Crystal, Case, Method, Remark, Result
reaction Ta(cyclo[CCHCHCHCH])(CO)4* → Ta(CO)4* + cyclo[CCHCHCHCH]* on N-terminated ε-TaN(10-11), -, harmonic transition-state theory on rev-vdW-DF2, "this method missed its lab check on barriers; an adsorbate's ring lies on the surface, and has nearly left its metal", log10 of the forward rate constant in s⁻¹ at 200 °C 8.0; log10 of the forward rate constant in s⁻¹ at 300 °C 8.8; log10 of the forward rate constant in s⁻¹ at 400 °C 9.4
reaction Ni(dmap)2* → Ni(CH3N(CH3)CH2C(CH3)O)(dmap)* + H* on Ni/Si-terminated NiSi(111) precovered with 2.6 H per nm², "1.54 nm² cell, dmap: 1-dimethylamino-2-propoxide", harmonic transition-state theory on rev-vdW-DF2, "this method missed its lab check on clean surfaces' barriers; the layer rearranges into a higher form than its reference, and a lower one may exist; may be too fast, as any rise to the separated fragments isn't counted", log10 of the forward rate constant in s⁻¹ at 200 °C -4.2; log10 of the forward rate constant in s⁻¹ at 300 °C -1.2; log10 of the forward rate constant in s⁻¹ at 400 °C 0.9; decadic logarithm of the reactive sticking coefficient at 300 °C in the absence of blocking by the layer 0.0
the reaction H2O* → OH* + H* on Hf/N-terminated HfN(100), -, harmonic transition-state theory on optB88-vdW//rev-vdW-DF2, the same calculation in rev-vdW-DF2 missed its lab check on barriers, "log10 of the forward rate constant in s⁻¹ at 200 °C 8.9; log10 of the forward rate constant in s⁻¹ at 300 °C 9.4; log10 of the forward rate constant in s⁻¹ at 400 °C 9.8; log10(k_rev/s⁻¹) at 300 °C, per site at unit coverages -5.2; reactive sticking coefficient at 300 °C (log10) 0.0"
elementary step cyclo[CH(O)CH₂CH₂CHCHCH₂CH₂CH]* → cyclo[CCH(O)CH₂CH₂CHCHCH₂CH₂]* + H* on the Ir(100) surface, -, harmonic transition-state theory on RPBE//rev-vdW-DF2, no saddle was found on the path, "log10 of the forward rate constant in s⁻¹ at 200 °C 13.0; log10 of the forward rate constant in s⁻¹ at 300 °C 13.1; log10 of the forward rate constant in s⁻¹ at 400 °C 13.1; log10(k_rev/s⁻¹) at 300 °C, per site at unit coverages 5.0"
the reaction Ru(PF3)2* → Ru(PF3)* + PF3* on Ru/Si-terminated CsCl-type RuSi(110) precovered with 6.2 P per nm², 0.97 nm² cell, harmonic transition-state theory on RPBE//rev-vdW-DF2, "the surface itself rearranges; the layer rearranges into a higher form than its reference, and a lower one may exist", "log10 of the forward rate constant in s⁻¹ at 200 °C 4.1; log10 of the forward rate constant in s⁻¹ at 300 °C 5.8; log10 of the forward rate constant in s⁻¹ at 400 °C 7.0; log10(k_rev/s⁻¹) at 300 °C, per site at unit coverages 9.7"
the reaction Al(C2H5)3Cl* + RuCl3* → Al(C2H5)2Cl* + Ru(C2H5)Cl3* on Al/Ru-terminated RuAl(110), -, harmonic transition-state theory on r²SCAN+rVV10//rev-vdW-DF2, "the same calculation in rev-vdW-DF2 missed its lab check on barriers; a bond is so stretched that an adsorbate may be little more than its pieces; the barrier may be far too high, as the path may not begin at the reactant's lowest pose; no saddle, as the path falls straight to the products; the slab's lower magnetic state isn't used", "log10 of the forward rate coefficient in s⁻¹ per surface site at 200 °C, for unit coverages of the reactants 8.5; log10 of the forward rate coefficient in s⁻¹ per surface site at 300 °C, for unit coverages of the reactants 9.1; log10 of the forward rate coefficient in s⁻¹ per surface site at 400 °C, for unit coverages of the reactants 9.5"
the reaction Rh(C2H4)2(acac)* → Rh(CH3C(O)CHC(CH2)O)(C2H4)2* + H* on Rh(111) precovered with 7.6 CO per nm², "1.57 nm² cell, acac: acetylacetonate", harmonic transition-state theory on rev-vdW-DF2, "this method missed its lab check on clean surfaces' barriers; may be too fast, as any rise to the separated fragments isn't counted", log10 of the forward rate constant in s⁻¹ at 200 °C 8.1; log10 of the forward rate constant in s⁻¹ at 300 °C 9.0; log10 of the forward rate constant in s⁻¹ at 400 °C 9.5
*CHCHN → *C₂H₂ + *N on Ni₂Al₃(10-11) (Al-terminated), -, harmonic transition-state theory on r²SCAN+rVV10//rev-vdW-DF2, the same calculation in rev-vdW-DF2 missed its lab check on barriers; the surface itself rearranges; a much lower path may exist, "log10 of the forward rate constant in s⁻¹ at 200 °C -0.2; log10 of the forward rate constant in s⁻¹ at 300 °C 2.1; log10 of the forward rate constant in s⁻¹ at 400 °C 3.8; log10(k_rev/s⁻¹) at 300 °C, per site at unit coverages -9.5"
HCl* → Cl* + H* step on Si-terminated PtSi(011) (axis convention b < a < c) carrying a preadsorbed fluorine density of 10.1 per nm², slab area 1.58 × 10⁻¹⁴ cm² per cell, harmonic transition-state theory on r²SCAN+rVV10//rev-vdW-DF2, "the same calculation in rev-vdW-DF2 missed its lab check on clean surfaces' barriers; the surface itself rearranges; the layer rearranges into a lower form than its reference; an adsorbed state may be short-lived; the layer has a lower arrangement that the search missed; the barrier may be far too high, as the path may not begin at the reactant's lowest pose; counts from the reactant's rearranged layer; the top may be too high, as its layer is in a higher form than the reactant's; may include a further rebuilding of the surface; the saddle is mainly another motion than the bond's breaking", log10 of the forward rate constant in s⁻¹ at 200 °C 6.0; log10 of the forward rate constant in s⁻¹ at 300 °C 6.8; log10 of the forward rate constant in s⁻¹ at 400 °C 7.4
"SiCl₄* → SiCl₃* + Cl* step on Ni-terminated δ-Ni₂Si(100), indexed with b < a < c, at an Si precoverage of 15.3 nm⁻²", slab area 1.05 × 10⁻¹⁴ cm² per cell, harmonic transition-state theory on r²SCAN+rVV10//rev-vdW-DF2, the same calculation in rev-vdW-DF2 missed its lab check on clean surfaces' barriers, "log10 of the forward rate constant in s⁻¹ at 200 °C 3.5; log10 of the forward rate constant in s⁻¹ at 300 °C 5.0; log10 of the forward rate constant in s⁻¹ at 400 °C 6.1; log10(k_rev/s⁻¹) at 300 °C, per site at unit coverages -1.5; reactive sticking coefficient at 300 °C (log10) -7.0"
MoNBr₂* dissociation to MoBr₂* and N* on β-Mo₂N(001) (Mo/N termination), -, harmonic transition-state theory on r²SCAN+rVV10//rev-vdW-DF2, "the same calculation in rev-vdW-DF2 missed its lab check on barriers; a lower path, on which other bonds change too, may exist; a much lower path may exist", "log10 of the forward rate constant in s⁻¹ at 200 °C -0.5; log10 of the forward rate constant in s⁻¹ at 300 °C 1.9; log10 of the forward rate constant in s⁻¹ at 400 °C 3.6; log10(k_rev/s⁻¹) at 300 °C, per site at unit coverages 1.4"
reaction SiBr* + H* → HBr* + Si* on Si/Ti-terminated C54-TiSi2(131) (axes a < b < c), -, harmonic transition-state theory on optB88-vdW//rev-vdW-DF2, the same calculation in rev-vdW-DF2 missed its lab check on barriers; a lower minimum lies just before the saddle; the saddle is mainly another motion than the bond's breaking, "log10 of the forward rate coefficient in s⁻¹ per surface site at 200 °C, for unit coverages of the reactants 9.3; log10 of the forward rate coefficient in s⁻¹ per surface site at 300 °C, for unit coverages of the reactants 10.1; log10 of the forward rate coefficient in s⁻¹ per surface site at 400 °C, for unit coverages of the reactants 10.6"
"AlH₂(CH₃)* splitting into AlH₂* and CH₃* on the (110) facet of D0₂₃-ZrAl₃, Al-terminated", -, harmonic transition-state theory on RPBE//rev-vdW-DF2, -, "log10 of the forward rate constant in s⁻¹ at 200 °C 6.4; log10 of the forward rate constant in s⁻¹ at 300 °C 7.5; log10 of the forward rate constant in s⁻¹ at 400 °C 8.3; log10(k_rev/s⁻¹) at 300 °C, per site at unit coverages 11.4; reactive sticking coefficient at 300 °C (log10) 0.0"
the reaction Al(C2H5)2(acac)* → Al(C2H5)2* + acac* on Al/Cu-terminated η2-CuAl(001) (axes b < c < a), acac: acetylacetonate, harmonic transition-state theory on rev-vdW-DF2, "this method missed its lab check on barriers; no saddle, and the path may rise further", "log10 of the forward rate constant in s⁻¹ at 200 °C -0.4; log10 of the forward rate constant in s⁻¹ at 300 °C 2.2; log10 of the forward rate constant in s⁻¹ at 400 °C 4.0; log10(k_rev/s⁻¹) at 300 °C, per site at unit coverages 7.1; reactive sticking coefficient at 300 °C (log10) 0.0"
*H₂O → *OH + *H on Ru(0001) predosed with chlorine to 6.9 atoms nm⁻², slab area 1.02 × 10⁻¹⁴ cm² per cell, harmonic transition-state theory on rev-vdW-DF2, this method missed its lab check on clean surfaces' barriers, "log10 of the forward rate constant in s⁻¹ at 200 °C 1.5; log10 of the forward rate constant in s⁻¹ at 300 °C 3.6; log10 of the forward rate constant in s⁻¹ at 400 °C 5.1; log10(k_rev/s⁻¹) at 300 °C, per site at unit coverages 8.3; decadic logarithm of the reactive sticking coefficient at 300 °C in the absence of blocking by the layer -7.2"
the reaction CH3CCHCCH2* → CH2CCHC* + CH3* on Co/Si-terminated CoSi2(110), -, harmonic transition-state theory on r²SCAN+rVV10//rev-vdW-DF2, the same calculation in rev-vdW-DF2 missed its lab check on barriers, "log10 of the forward rate constant in s⁻¹ at 200 °C -5.3; log10 of the forward rate constant in s⁻¹ at 300 °C -2.0; log10 of the forward rate constant in s⁻¹ at 400 °C 0.3; log10(k_rev/s⁻¹) at 300 °C, per site at unit coverages 4.5"
the reaction SiF3I* → SiF2I* + F* on Mo/Si-terminated tetragonal MoSi2(110), -, harmonic transition-state theory on RPBE//rev-vdW-DF2, "only an estimate, as no saddle converged", "log10 of the forward rate constant in s⁻¹ at 200 °C 4.3; log10 of the forward rate constant in s⁻¹ at 300 °C 5.8; log10 of the forward rate constant in s⁻¹ at 400 °C 6.8; log10(k_rev/s⁻¹) at 300 °C, per site at unit coverages -1.1; reactive sticking coefficient at 300 °C (log10) -10.4"
reaction ZrCp2Cl2* → ZrCp2Cl* + Cl* on Si-terminated ZrSi2(021) (axes c < a < b), -, harmonic transition-state theory on r²SCAN+rVV10//rev-vdW-DF2, the same calculation in rev-vdW-DF2 missed its lab check on barriers; DFT didn't follow the whole path, "log10 of the forward rate constant in s⁻¹ at 200 °C 9.1; log10 of the forward rate constant in s⁻¹ at 300 °C 9.7; log10 of the forward rate constant in s⁻¹ at 400 °C 10.2; log10(k_rev/s⁻¹) at 300 °C, per site at unit coverages 5.9; reactive sticking coefficient at 300 °C (log10) -0.1"
the reaction Sc(Me-amd)Cp2* → Sc(cyclo[CCHCHCHCH])(Me-amd)(Cp)* + H* on Al/Sc-terminated Al3Sc(111) precovered with 10.3 Sc per nm², "2.03 nm² cell, Me-amd: N,N'-dimethylacetamidinate", harmonic transition-state theory on optB88-vdW//rev-vdW-DF2, "the same calculation in rev-vdW-DF2 missed its lab check on clean surfaces' barriers; the program warned about an electronic state; an adsorbate's ring lies on the surface, and has nearly left its metal; an adsorbed state may be short-lived; it may split as it lands; the barrier may be far too high, as the path may not begin at the reactant's lowest pose; the surface itself rearranges; the barrier may be far too high, as the top wasn't joined to the reactant; no saddle, as the path falls straight to the products; may be too fast, as any rise to the separated fragments isn't counted", log10 of the forward rate constant in s⁻¹ at 200 °C 9.5; log10 of the forward rate constant in s⁻¹ at 300 °C 9.9; log10 of the forward rate constant in s⁻¹ at 400 °C 10.2
the reaction CH3I* → CH3* + I* on Sc/Si-terminated ScSi(010) (axes c < a < b), -, harmonic transition-state theory on optB88-vdW//rev-vdW-DF2, the same calculation in rev-vdW-DF2 missed its lab check on barriers, "log10 of the forward rate constant in s⁻¹ at 200 °C 12.8; log10 of the forward rate constant in s⁻¹ at 300 °C 12.9; log10 of the forward rate constant in s⁻¹ at 400 °C 13.0; log10(k_rev/s⁻¹) at 300 °C, per site at unit coverages -8.4; reactive sticking coefficient at 300 °C (log10) 0.0"
surface reaction MoF₅_ads → MoF₄_ads + F_ads on Mo(110) with 10.7 × 10¹⁴ cm⁻² of preadsorbed F, slab area 1.12 × 10⁻¹⁴ cm² per cell, harmonic transition-state theory on optB88-vdW//rev-vdW-DF2, "the same calculation in rev-vdW-DF2 missed its lab check on clean surfaces' barriers; the layer rearranges into a higher form than its reference, and a lower one may exist; an adsorbed state may be short-lived; it may split as it lands; the layer has a lower arrangement that the search missed; may be too fast, as any rise to the separated fragments isn't counted", log10 of the forward rate constant in s⁻¹ at 200 °C 10.7; log10 of the forward rate constant in s⁻¹ at 300 °C 11.0; log10 of the forward rate constant in s⁻¹ at 400 °C 11.2
elementary step Pt(CH₂CHCH₂)(CH₂CHCH)* + * → Pt(CH₂CHCH₂)* + CH₂CHCH* on Pt(111), -, harmonic transition-state theory on RPBE//rev-vdW-DF2, -, "log10 of the forward rate constant in s⁻¹ at 200 °C 9.0; log10 of the forward rate constant in s⁻¹ at 300 °C 9.6; log10 of the forward rate constant in s⁻¹ at 400 °C 10.1; log10(k_rev/s⁻¹) at 300 °C, per site at unit coverages 8.5"
elementary step H₂O(ads) + I(ads) → HI(ads) + OH(ads) on the Al-terminated (100) surface of NiAl, -, harmonic transition-state theory on optB88-vdW//rev-vdW-DF2, the same calculation in rev-vdW-DF2 missed its lab check on barriers; a lower minimum lies just before the saddle; no saddle was found on the path, "log10 of the forward rate coefficient in s⁻¹ per surface site at 200 °C, for unit coverages of the reactants 5.9; log10 of the forward rate coefficient in s⁻¹ per surface site at 300 °C, for unit coverages of the reactants 7.3; log10 of the forward rate coefficient in s⁻¹ per surface site at 400 °C, for unit coverages of the reactants 8.2"
reaction Al(CH3CH(CH2)CH3)Cl* → Al(CH3CH(CH2)CH3)* + Cl* on Al/Cu-terminated θ-CuAl2(101), -, harmonic transition-state theory on optB88-vdW//rev-vdW-DF2, the same calculation in rev-vdW-DF2 missed its lab check on barriers, "log10 of the forward rate constant in s⁻¹ at 200 °C 8.8; log10 of the forward rate constant in s⁻¹ at 300 °C 9.5; log10 of the forward rate constant in s⁻¹ at 400 °C 10.0; log10(k_rev/s⁻¹) at 300 °C, per site at unit coverages 10.6"